Formula & Symmetry & Case & Theory & Remark & Result \\
\hline
Fe3Ni5 & P4/mmm & - & SevenNet-l3i5 (machine-learned potential) & - & volume 11 Å³ per atom \\
Y2RePt3Si4 & P-4m2 & - & hybrid DFT (HSE06) & without LO-TO splitting & top optical phonon 421 cm⁻¹ \\
Pt$_3$Nb & I4/mmm & biaxial ε$_∥$ = +1.2%, (001) plane & vdW-DF3-opt1 & doubtful: the average over energy may be far from the value at the Fermi level itself, and can even change the other way & density of states within about 0.2 eV of the Fermi level 0.513 states/eV per atom \\
Au$_2$PdF$_5$ & C2/m & [100] axis strained uniaxially by +2% & rev-vdW-DF2 & - & volume 16 Å³ per atom \\
FeMn$_7$ & Fm$\bar{3}$m & - & DFT (r2SCAN) & - & energy of formation 0.5 eV per atom \\
POF & P21 & - & DFT (LDA) & doubtful & hole mass (harmonic mean over directions) 1.199 m_e \\
Mg$_4$Au$_3$ & I4/mmm & - & DFT (PBEsol) & - & energy of formation -0.5 eV per atom \\
ordered Zr$_{0.2}$Ti$_{0.8}$S$_2$ & P$\bar{3}$m1 & - & r2SCAN+D3(BJ) & - & elastic constant C33 44.25 GPa; elastic constant C44 13.65 GPa; Poisson's ratio (Hill average) 0.210 \\
Ni$_6$FeGe & P4/mmm & [001] axis strained uniaxially by +0.8% & DFT (PBEsol) & - & volume 11 Å³ per atom \\
Zr$_5$HfC$_6$ & C2/m & biaxial ε$_∥$ = +2.25%, (100) plane & PET-OMAD-S (machine-learned potential) & - & energy relative to the unstrained cell 16.76 meV/atom; mean in-plane stress, positive in tension 9.661 GPa \\
NbPt & Pm-3m & - & DFT (PBEsol) & without LO-TO splitting & top optical phonon 34 cm⁻¹ \\
ordered Cs$_{2.5}$K$_{0.5}$P & P$\bar{6}$m2 & - & SevenNet-0 (machine-learned potential) & - & shear modulus (Hill average) 3.52 GPa; Young's modulus (Hill average) 9.69 GPa; elastic constant C11 16.31 GPa; elastic constant C12 13.10 GPa; elastic constant C13 9.21 GPa; elastic constant C33 20.78 GPa \\
AlGaSTeSe & P1 & biaxial ε$_∥$ = -1.5%, (100) plane & B3PW91 & - & onset of strong absorption (10 per μm) 3.683 eV; reflectance at 589 nm 19.87 %; refractive index at 589 nm 2.608; extinction coefficient at 589 nm 0.000; refractive index at 193 nm 2.788; extinction coefficient at 193 nm 2.113 \\
Cd$_3$GeS$_3$Te & Amm2 & biaxial ε$_∥$ = -1.5%, (001) plane & HLE17 & - & hole mass (harmonic mean over directions) 0.799 m_e \\
NbTaLa$_2$N$_4$O$_2$ & Pm & - & LAK & - & mean electron mass 0.92 electron masses \\
Ga$_6$InP$_7$ & I$\bar{4}$m2 & +2% equibiaxial strain in (110), other strain components zero & DFT (PBEsol) & - & hole mass (harmonic mean over directions) 0.187 m_e; energy relative to the unstrained cell 8.736 meV/atom; mean in-plane stress, positive in tension 3.409 GPa \\